Crystal	Space group	Functional	Volume [Å³ per atom]
ScZrFeSiGe	Cm	HSE12s	16.3
MgLaAu2Zn2	C2/m	DFT (r2SCAN)	20.5
NiGe4	P4/nbm	PET-OMat-S (machine-learned potential)	16.8
Au2AgZn4	C2/m	DFT (PBEsol)	16.2